Simulation summary

Within hybrid DFT (HSE06), N incorporated on the O sublattice in cubic Y2O3 (Ia-3, cubic) is found to have a N–Y nearest-neighbour bond length for charge -1 of 2.20 Å and a N dopant offset from the lattice site at q = -1 of 0.02 Å.